Simulation summary

* gaseous SiI(OMe)⁻, doublet, anion of: iodo(methoxo)silicon: ωB97X-D3(BJ) distance between the silicon and iodine atoms 2.692 Å, distance between the silicon and oxygen atoms 1.703 Å, bond angle ∠(I–Si–O) 98 degrees
* reactant-complex minimum on the gas-phase potential energy surface for HfI4 + SiCl(OSiH3)3 → HfClI3 + SiI(OSiH3)3, singlet; second reactant: a molecular model of a chloride; surface modeled: silica: ωB97X-D3(BJ) Si–I separation for the bond created by the reaction 3.83 Å, Mayer bond order of the Si–I bond formed in the reaction 0.00
* gaseous SiI(OMe)3⁺, doublet, cation of: iodotrimethoxysilane: ωB97X-D3(BJ) distance between the silicon and iodine atoms 2.608 Å, shortest Si–O bond length (central atom to ligand) 1.579 Å, largest Si–O separation between centre and ligand 1.595 Å, minimum bond angle θ(I–Si–O) 90 degrees, largest ∠I–Si–O 107 degrees, smallest O–Si–O valence angle 116 degrees
* the transition state of the gas-phase silylation SiH2I2 + SiH4 → SiH3SiH2I + HI, singlet path: ωB97X-D3(BJ) length of the breaking Si–I bond 2.93 Å, bond order (Mayer) of the Si–I bond undergoing cleavage 0.51, length of the breaking H–Si bond 1.73 Å, bond order (Mayer) of the H–Si bond undergoing cleavage 0.34, silicon–silicon separation in the developing bond 2.59 Å, Mayer bond order (MBO) of the Si–Si bond being formed 0.48
* gas-phase reaction HfI4 + Si(OH)3(Si(OH)3) → Hf(Si(OH)3)I3 + SiI(OH)3, second reactant: a molecular model of an oxygen vacancy, which is an Si-Si bond; surface modeled: silica: ωB97X-D3(BJ) r(Si–I) for the bond formed in the second product 2.43 Å, Mayer bond order of the new Si-I bond in the second product 1.08, Hirshfeld charge of the silicon atom in the second product 0.48 e
* exchange reaction SiH2I2(g) + Al(CH3)3(g) → SiH2ICH3(g) + Al(CH3)2I(g): ωB97X-D3(BJ) length of the reacting Si–I bond in the first reactant 2.41 Å, Mayer bond order (MBO) of the reactive Si–I bond in the first reactant 1.18, net charge on the Si atom in reactant 1 by Hirshfeld partitioning 0.24 e, Al–C bond length (reacting bond, second reactant) 1.96 Å, Mayer bond order (MBO) of the reactive Al–C bond in the second reactant 1.05, Al Hirshfeld charge (reactant 2) 0.59 e
* gaseous SiI⁻, triplet, anion of: iodosilylidyne radical: ωB97X-D3(BJ) distance between the silicon and iodine atoms 2.600 Å